Calculated properties

At the r2SCAN+rVV10 level, monoclinic Cu2GeS3 shows a density of 4.54 g/cm³, an energy above competing phases of 8 meV/atom and a cohesive energy of 4.01 eV/atom. In the lab, it shows a density of 4.36 g/cm³.

At the r2SCAN meta-GGA level, the (110) CdMg2Se4Zn surface [I-42m] shows a surface energy of 0.47 J/m2.